Calculated properties

InSc5GaN7 (Cm)
functional: DFT (PBEsol)
mean atomic volume: 11.2 Å^3/atom